r2SCAN+rVV10 gives a chemically disordered alloy of Pt0.762Hf0.238Se2 in #164 an enthalpy of formation of -0.67 eV/atom. r²SCAN gives La2TiO5 in #62 an enthalpy of formation of -3.68 eV/atom. r²SCAN predicts that half-Heusler MgNiBi has an enthalpy of formation of -0.21 eV/atom. r²SCAN predicts that BaMo3O10 in #14 has an enthalpy of formation of -2.36 eV/atom. When Pb3O4 (P42/mbc) is measured, the formation enthalpy is -171.7 kcal/mol, or -1.064 eV/atom (red lead, 298 K). r²SCAN gives minium (Pb3O4) an enthalpy of formation of -1.17 eV/atom. r2SCAN+rVV10 predicts that Zn3(TeO3)2Cl2 in #12 has an enthalpy of formation of -1.35 eV/atom. r²SCAN predicts that a chemically disordered alloy of Sc0.733Ca0.267Ge in #63 has an enthalpy of formation of -0.80 eV/atom. r2SCAN+rVV10 gives a random alloy of Cd0.875Ag0.125S in P63mc an enthalpy of formation of -0.65 eV/atom. r²SCAN gives Yb2O2Se in P-3m1 an enthalpy of formation of -2.99 eV/atom. r2SCAN+U predicts that Ag6MnF12 in #148 has an enthalpy of formation of -1.62 eV/atom. r²SCAN gives a chemically disordered alloy of Gd0.25Er0.75VO4 in #141 an enthalpy of formation of -3.30 eV/atom. r²SCAN gives a chemically disordered alloy of (In0.875Gd0.125)2O3 in #206 an enthalpy of formation of -2.06 eV/atom.